compound; case; functional; remark; result
the reaction Ru(C2H5)Cp(CO)2* → Ru(C2H4)Cp(CO)2* + H* on Ru(0001) precovered with 7.5 NH per nm²; 1.59 nm² cell; RPBE//rev-vdW-DF2; the reactant is unbound in this method, so this means little; activation barrier relative to the adsorbed reactant 1.27 eV
the reaction CHCHC* → CHC* + CH* on Rh(211); -; optB88-vdW//rev-vdW-DF2; the same calculation in rev-vdW-DF2 missed its lab check; activation barrier relative to the adsorbed reactant 1.28 eV
fragmentation of adsorbed SiH3SiHSiH3 into SiH3SiH and SiH3 adspecies on Si-terminated t-MoSi2(112); -; rev-vdW-DF2; "this method missed its lab check; the saddle is mainly another motion than the bond's breaking"; activation barrier relative to the adsorbed reactant 0.55 eV
CH3C(CH2)OH(a) → CH3C(CH)OH(a) + H(a) on the Ir(211) facet; -; optB88-vdW//rev-vdW-DF2; the same calculation in rev-vdW-DF2 missed its lab check; "activation barrier relative to the adsorbed reactant 0.37 eV; transition-state energy referenced to the vapour-phase reactant -1.70 eV"
surface decomposition of SiH2F2* to SiHF2* + H* on the Si termination of TaSi2(10-12); -; r2SCAN+rVV10//rev-vdW-DF2; the same calculation in rev-vdW-DF2 missed its lab check; "activation barrier relative to the adsorbed reactant 0.11 eV; transition-state energy referenced to the vapour-phase reactant -0.84 eV"
reaction Al(N(CH3)2)(EtCp)* → Al(EtCp)* + N(CH3)2* on Al/Ni-terminated NiAl(110); -; r2SCAN+rVV10//rev-vdW-DF2; the same calculation in rev-vdW-DF2 missed its lab check; activation barrier relative to the adsorbed reactant 0.73 eV
CH3Cl(ads) → CH3(ads) + Cl(ads) on Al-terminated θ-phase CuAl2(001); -; RPBE//rev-vdW-DF2; -; "activation barrier relative to the adsorbed reactant 0.46 eV; transition-state energy referenced to the vapour-phase reactant 0.51 eV"
CH3I(a) → CH3(a) + I(a) on the W(110) facet; -; r2SCAN+rVV10//rev-vdW-DF2; the same calculation in rev-vdW-DF2 missed its lab check; "activation barrier relative to the adsorbed reactant 0.26 eV; transition-state energy referenced to the vapour-phase reactant -1.17 eV"
breakdown of CHCH(C)O already adsorbed on molybdenum (111) into CHCHO* and adsorbed C; -; r2SCAN+rVV10//rev-vdW-DF2; the same calculation in rev-vdW-DF2 missed its lab check; activation barrier relative to the adsorbed reactant 0.95 eV
Cl elimination from cyclo[C(CH3)(SiCl)CHCHCHCH]* to give cyclo[C(CH3)(Si)CHCHCHCH]* + Cl* on the Si-terminated (011) face of PtSi (b < a < c); -; optB88-vdW//rev-vdW-DF2; "the same calculation in rev-vdW-DF2 missed its lab check; the surface itself rearranges"; activation barrier relative to the adsorbed reactant 0.36 eV
CH3NH2* dissociation to CH2NH2* and H* on NiSi(010) with mixed Ni/Si termination (indexed with b < a < c); -; RPBE//rev-vdW-DF2; -; "activation barrier relative to the adsorbed reactant 1.52 eV; transition-state energy referenced to the vapour-phase reactant 0.77 eV"
transfer of one hydrogen atom from adsorbed MoO2(NH3)Cl2 to the Mo/N-terminated β-Mo2N(001) surface to leave adsorbed MoO2(NH2)Cl2; -; RPBE//rev-vdW-DF2; only an estimate, as no saddle converged; activation barrier relative to the adsorbed reactant 2.14 eV
AlBrI3(a) → AlBrI2(a) + I(a) on Al3Sc(111)-Al/Sc; -; optB88-vdW//rev-vdW-DF2; the same calculation in rev-vdW-DF2 missed its lab check; activation barrier relative to the adsorbed reactant 0.24 eV
AlF2* -> AlF* + F* on γ-TiAl(110) with Al termination; -; rev-vdW-DF2; this method missed its lab check; activation barrier relative to the adsorbed reactant 0.61 eV
the reaction CH3CHO* → CH3CO* + H* on Co/Si-terminated CoSi2(110); -; RPBE//rev-vdW-DF2; -; "activation barrier relative to the adsorbed reactant 0.83 eV; transition-state energy referenced to the vapour-phase reactant -0.10 eV"
the reaction CH2CNC* → CH2C* + CN* on Ni(111); -; rev-vdW-DF2; this method missed its lab check; activation barrier relative to the adsorbed reactant 0.42 eV